Computed values

We ran LDA on r2SCAN+rVV10 geometries on a free-standing (112) film of 8 cation layers cut from tetragonal (P42/nmc) HfO2 (indexed on a 3.6 × 3.6 × 5.2 Å cell, with 1 H2O taken up on each face per 36 Å² cell) (remark: the same calculation in r2SCAN+rVV10 missed its lab check; it may have no barrier to the lower form; only metastable) and found that its surface energy (mean of both faces, relative to the crystal and free H2O at 0 K) is 0.76 J/m² and its energy change from the bare film (per H2O taken up, negative if favorable) is -2.628 eV.
When a vacuum-separated Hf0.5Zr0.5O2 (101) slab containing 5 cation planes and constructed from the tetragonal structure (space group P42/nmc) (indexed on a 3.6 × 3.6 × 5.2 Å cell, Hf and Zr in alternate planes, 1×2 cell, bare) is calculated with r2SCAN on r2SCAN+rVV10 geometries (remark: not checked against measurements), the surface energy (mean of both faces) is 1.25 J/m², the energy relative to the bulk monoclinic (P21/c) phase is 465.3 meV per cation, the energy of the crystal that it was cut from relative to the bulk monoclinic (P21/c) phase is 114.1 meV per cation and the magnitude of the difference between its faces' vacuum levels is 0.04 eV.
We ran PBEsol on r2SCAN+rVV10 geometries on a free-standing (001) film of 5 cation layers cut from α-PbO2-type (Pbcn) SnO2 (indexed on a 4.7 × 5.7 × 5.2 Å cell, bare) (remark: not checked against measurements) and found that its surface energy (mean of both faces) is 1.52 J/m², its energy relative to the bulk rutile (P42/mnm) phase is 555.1 meV per cation, its energy of the crystal that it was cut from relative to the bulk rutile (P42/mnm) phase is 42.4 meV per cation and its magnitude of the difference between its faces' vacuum levels is 0.00 eV.
We ran r2SCAN+rVV10 on a substrate-free ZrO2 film 6 cation layers thick, cut parallel to the (100) plane of the antipolar Pbca crystal (indexed on a 10.1 × 5.3 × 5.1 Å cell, 2×1 cell, bare) (remark: not checked against measurements) and found that its surface energy (mean of both faces) is 2.00 J/m², its energy relative to the bulk monoclinic (P21/c) phase is 579.1 meV per cation, its energy of the crystal that it was cut from relative to the bulk monoclinic (P21/c) phase is 21.0 meV per cation and its magnitude of the difference between its faces' vacuum levels is 0.00 eV.
When a free-standing (210) film of 5 cation layers cut from rock salt (Fm-3m) MgO (bare) is calculated with r2SCAN on r2SCAN+rVV10 geometries (remark: not checked against measurements), the surface energy (mean of both faces) is 1.97 J/m², the energy relative to the bulk rock salt (Fm-3m) phase is 964.4 meV per cation and the magnitude of the difference between its faces' vacuum levels is 0.00 eV.
When a cubic ZnO (100) slab model (rock salt, Fm-3m, 4 cation layers, no substrate) (bare) is calculated with r2SCAN+rVV10 (remark: not checked against measurements), the surface energy (mean of both faces) is 1.08 J/m², the energy relative to the bulk wurtzite (P63mc) phase is 453.7 meV per cation, the energy of the crystal that it was cut from relative to the bulk wurtzite (P63mc) phase is 148.0 meV per cation and the magnitude of the difference between its faces' vacuum levels is 0.00 eV.
We ran r2SCAN on r2SCAN+rVV10 geometries on a suspended 6-cation-layer-thick TiO2 membrane cut parallel to the (001) plane of anatase (I41/amd) (2×2 cell, with 1 NH3 taken up on each face per 57 Å² cell) (remark: not checked against measurements) and found that its surface energy (mean of both faces, relative to the crystal and free NH3 at 0 K) is 0.87 J/m² and its energy change from the bare film (per NH3 taken up, negative if favorable) is -1.079 eV.
We ran RPBE on rescaled PBEsol geometries on the (11 -1 1)-oriented surface of cubic Rh (rhodium) (Fm-3m) (unreconstructed, vicinal to (100)) (remark: not checked against measurements) and found that its surface energy is 2.20 J/m².
In the lab, Mo (Im-3m) shows a mean surface energy of 2.6 J/m². When the (110) surface plane of cubic Mo (molybdenum) (Im-3m) is calculated with RPBE//rev-vdW-DF2 (remark: not checked against measurements), the surface energy is 2.59 J/m².